Computed values

r²SCAN+U gives Ni7O8 [Fm-3m] a total magnetic moment per atom of 0.00 μB per atom.

DFT-r2SCAN predicts that Ir5Si3 [Pbam] has a total magnetic moment per atom of 0.00 μB per atom.

DFT-r2SCAN predicts that Al2O3 [Cmc2_1] has a total magnetic moment per atom of 0.00 μB per atom.

DFT-r2SCAN predicts that Ni2SbTe2 [P63/mmc] has a total magnetic moment per atom of 0.00 μB per atom.

DFT-HSE06 gives Cs4ZnSnBi2Te2 [C2/m] a total magnetic moment per atom of 0.00 μB per atom.

PBE0 gives Ba2Te7O16 [C2] a total magnetic moment per atom of 0.00 μB per atom.

DFT-r2SCAN predicts that BaSiC [P2] has a total magnetic moment per atom of 0.00 μB per atom.

DFT-r2SCAN predicts that TlCdZn2O4 [I-42m] (remark: the magnetic order is undecided) has a total magnetic moment per atom of 0.04 μB per atom.

DFT-r2SCAN gives BaCuScTe3 [Cmcm] a total magnetic moment per atom of 0.00 μB per atom.

HSE06+D3 predicts that Sn(BF4)2 [I-4] has a total magnetic moment per atom of 0.00 μB per atom.

r²SCAN+rVV10 gives h-GaTe a total magnetic moment per atom of 0.00 μB per atom.

r²SCAN+U gives CaCu2O4 [Pbcm] a total magnetic moment per atom of 0.00 μB per atom.